{"compound": "O vacancy in amorphous In–Ga–Zn–O with a cation ratio In:Ga:Zn of 1:2:1", "system": "171-atom sample no. 7, Fermi level at the conduction band minimum, against ½O2", "method": "HISS", "remark": "a learned potential made the glass; not checked against measurements", "E_f + Em (lowest formation energy, long-range migration barrier), q = +2 [eV]": 5.07}